Simulation summary

Task: estimate the r2SCAN+rVV10 result for KZnSb (P63/mmc).
Answer: mass per unit volume 4.13 g/cm^3, formation energy with respect to competing phases -99 meV per atom and cohesive energy (E_coh) 2.29 eV atom⁻¹

Q: What does r²SCAN give for scheelite-type zirconium germanate?
A: The mass per unit volume is 6.02 g/cm^3, the formation energy with respect to competing phases is -15 meV per atom and the cohesive energy (E_coh) is 6.29 eV atom⁻¹.